Simulation summary

hybrid DFT (HSE06) gives Ga replacing Si (Ga_Si) in Rh2CuSi (P4/mmm) (on 1 of 8 sublattice sites) a substitutional energy of 0.8 eV. DFT (r2SCAN) predicts that Co3Ni2AgAl15 (Cm) (remark: doubtful: it includes the strain energy of another functional's geometry) has a heat of formation of -0.2 eV/atom. DFT (LDA) gives a neutral vacant Se site (Va_Se) in lead selenide (P-3m1) (lead-rich, 36 atoms/cell) (remark: doubtful) an energy of formation of 0.8 eV. HSE06+D3 gives Y2H2ClI3 (P3m1) a lattice parameter a of 3.918 Å and a c lattice constant of 15.20 Å. v2-sregTM predicts that Hf replacing Ti (Hf_Ti) (site 1 of 3) in Ti5Ga2N3 (R-3m) (20% Hf-doped) has a near-Fermi-level density of states (DOS, window half-width ≈ 0.4 eV) of 0.448 states/eV per atom. HSE06+D3(BJ) gives Nb2WSeS5 (Cm) (remark: doubtful: it includes the strain energy of another functional's geometry) a heat of formation of -1.0 eV/atom. hybrid DFT (HSE06) predicts that Ge replacing Al (Ge_Al) (next to 6 Al, 2 Nb, 2 Ti and 2 W) in TiNbWAl5 (P4/mmm) (on 1 of 20 sublattice sites) has a near-Fermi-level density of states (DOS, window half-width ≈ 0.4 eV) of 0.419 states/eV per atom. DFT (r2SCAN) gives NbSn2 (101) (I4/mcm) (film thickness 10.8 Å) an E_vac − E_F of 4.4 eV. DFT (PBEsol) gives body-centered cubic niobium a near-Fermi-level density of states (DOS, window half-width ≈ 0.4 eV) of 1.406 states/eV per atom. DFT (r2SCAN) predicts that the (101) surface of Mg5LaAg4 (P4/mmm) (9.7 Å film) has a near-Fermi-level density of states (DOS, window half-width ≈ 0.2 eV) of 0.519 states/eV per atom. r2SCAN+rVV10 gives the (100) surface of Co8Sn (I4/mmm) (11.3 Å film) an E_vac − E_F of 4.3 eV. DFT (PBEsol) gives As substituting for Ge in PdPtGe (P63mc) (1 in 12) a substitutional energy of 0.5 eV. DFT (r2SCAN) predicts that P substituting for Ge in thortveitite-type Sc2Ge2O7 (C2/m) (1 in 6) has a lattice parameter a of 6.571 Å, a length of lattice vector b of 8.646 Å, a c lattice constant of 4.939 Å, an average distance from the dopant site to its 4 nearest neighbors of 1.543 Å and a relative change in volume per atom of -0.097 %. MACE-MPA-0 (machine-learned potential) gives Na substituting for Ba in Ruddlesden-Popper Ba2SnO4 (I4/mmm) (1 in 10) a substitutional energy of 3.3 eV. PET-OMAD-S (machine-learned potential) predicts that a neutral Cd vacancy (site 4 of 6) in Cd6HgTe7 (P1) (28-atom cell, from the pure elements) has an energy of formation of 2.3 eV. vdW-DF-C09 predicts that the (10-11) surface of Ga2Al3 (R-3m) (7.5 Å film) has an E_vac − E_F of 4.1 eV.